Simulation summary

- GaS on MoSe2: r2SCAN+rVV10 with HSE06 band edges CBM of the top layer relative to the bottom layer 0.298 eV
- rutile RuO₂ (100) on top of rock-salt PbPo (100): r2SCAN+rVV10 minimum distance across the interface d_min 2.26 angstrom, dipole potential step across the interface 1.44 eV
- hexagonal La (0001) on top of monoclinic Pt₃Si (111̄): r2SCAN+rVV10 work of separation W_sep 3.70 J/m^2, minimum distance across the interface d_min 2.75 angstrom, ΔΦ (film relative to the substrate) -1.99 eV
- fluorite-type NiSi₂ (110) deposited on monoclinic V₂Se₉ (110): r2SCAN+rVV10 with HSE06 band edges (remark: this method failed a lab check: a barrier's change between two metals on one substrate) n-type SBH 0.879 eV, p-type SBH 0.655 eV
- monoclinic Fe₈Co₂Ga in C2/m, no. 12, (111̄) slab: r2SCAN WF 3.86 eV
- cubic HfB₁₂ (110) deposited on cubic Y₂Ti₂O₇ (110): r2SCAN+rVV10 with HSE06 band edges (remark: this method failed a lab check: a barrier's change between two metals on one substrate) n-type SBH 0.549 eV, p-type SBH 3.95 eV
- SiC (110) (F4̄3m) with a cubic Cu₃VS₄ (110) overlayer: r2SCAN+rVV10 with HSE06 band edges VBM of the film relative to the substrate 0.539 eV, CBM of the film relative to the substrate 0.317 eV
- orthorhombic Si₂CN₄ (100) on top of SiC (110) (F4̄3m): r2SCAN+rVV10 work of separation W_sep 2.34 J/m^2, minimum distance across the interface d_min 1.73 angstrom, dipole potential step across the interface 0.371 eV
- MoSi/a-HfO₂: r2SCAN (remark: a learned potential made the glass; this method failed a lab check: effective work function on HfO₂) effective metal work function 4.04 eV
- junction between Ga₀.₅₆₂₅In₀.₄₃₇₅As and In₀.₄₃₇₅Al₀.₅Ga₀.₀₆₂₅As, coherently strained to (001)-oriented InP: HSE06+SOC CBM of the second layer relative to the first layer 0.488 eV, VBM of the first layer relative to the second layer 0.280 eV, calculated Eg(first layer) 0.627 eV, calculated Eg(second layer) 1.40 eV
- orthorhombic YCuS₂ (100) on top of cubic Ge (100): r2SCAN+rVV10 minimum distance across the interface d_min 2.37 angstrom, dipole potential step across the interface -0.357 eV
- hcp Lu (0001) on top of hexagonal WS₂ (0001): r2SCAN+rVV10 minimum distance across the interface d_min 2.65 angstrom, dipole potential step across the interface -1.21 eV
- orthorhombic V₁₂CoAl₃ in Pmmm, no. 47: r2SCAN mean atomic volume 13.3 Å3/atom
- junction between ZnSe and GaAs, coherently strained to (110)-oriented GaAs: HSE06+SOC (remark: this method failed a lab check: barrier for electrons) CBM of the second layer relative to the first layer -0.0570 eV [measured: the interface of GaAs with ZnSe: conduction band offset 0.113 eV (in size, internal photoemission)]
- junction between GaAs and In₀.₅₆₂₅Al₀.₄₃₇₅As₀.₅P₀.₅, coherently strained to (001)-oriented GaAs: HSE06+SOC CBM of the second layer relative to the first layer 0.239 eV, VBM of the first layer relative to the second layer 0.330 eV, calculated Eg(first layer) 1.30 eV, calculated Eg(second layer) 1.87 eV
- F-43m InP(110) on F-43m ZnTe(110): r2SCAN+rVV10 with HSE06 band edges VBM of the film relative to the substrate -0.378 eV, CBM of the film relative to the substrate -1.03 eV
- I41/amd Sn(100) on P4/mmm NbIr(101): r2SCAN+rVV10 work of separation W_sep 2.65 J/m^2, minimum distance across the interface d_min 2.59 angstrom, ΔΦ (film relative to the substrate) -0.165 eV
- orthorhombic YNi₂Al₅ in Immm, no. 71: r2SCAN −ΔE for reaction with Mg(s) 0.00 eV per Mg atom, first-step magnesium uptake by weight of starting material 0.0 %
- Ge/Si0.3125Ge0.6875 on Si0.03125Ge0.96875(110): HSE06+SOC CBM of the second layer relative to the first layer -0.0133 eV, VBM of the first layer relative to the second layer 0.218 eV, calculated Eg(first layer) 0.710 eV, calculated Eg(second layer) 0.915 eV
- rhombohedral Bi₂Se₃ (0001) with a cubic ZrO₂ (111) overlayer: r2SCAN+rVV10 with HSE06 band edges VBM of the film relative to the substrate -1.95 eV, CBM of the film relative to the substrate 2.83 eV
- GaAs, (100) slab: r2SCAN+rVV10 surface energy σ 1.11 J/m^2 [measured: GaAs (zinc-blende, F-43m): surface energy 0.86 J/m² ((110) face)]
- trigonal CaCd₂Sb₂ (0001) on top of trigonal CaO₂H₂ (0001): r2SCAN+rVV10 work of separation W_sep 0.394 J/m^2, minimum distance across the interface d_min 2.33 angstrom, dipole potential step across the interface 1.62 eV
- trigonal SrMg₂N₂ (0001) on top of SiO₂ (101) (P4₁2₁2), fit 2: r2SCAN+rVV10 minimum distance across the interface d_min 1.65 angstrom, dipole potential step across the interface -3.99 eV
- tetragonal MgAs₄ (100) with a trigonal SnS₂ (0001) overlayer: r2SCAN+rVV10 with HSE06 band edges VBM of the film relative to the substrate -1.51 eV, CBM of the film relative to the substrate -0.627 eV